First-principles data

YScIn2 (Pmmm) by r²SCAN → maximum spin moment within an atomic sphere 0.32 Bohr magnetons
OsBr$_2$Cl$_2$ (#65) by r²SCAN+rVV10 → maximum spin moment within an atomic sphere 1.07 Bohr magnetons